α-aluminum(III) oxide, N_i, direction-averaged, defect charge +3, carrier-phonon scattering not included
functional: r2SCAN + T-matrix and Boltzmann transport
remark: this method missed its lab check on dopants that give free carriers; the defect's scattering is probably a little low
critical defect density n_c for a 10% loss of lattice thermal conductivity (LTC) at room temperature: 2.3e+19 per cm³
critical defect density n_c for a 50% loss of lattice thermal conductivity (LTC) at room temperature: 3.8e+20 per cm³

S diffusion along the Σ13 (431)[-111] symmetric tilt grain boundary in fcc Cu
functional: RPBE
remark: the same calculation in r2SCAN missed its lab check
E_m(S_Cu–V_Cu) along [-111]: 1.04 eV
E_m(S_Cu–V_Cu) along [2-57]: 1.04 eV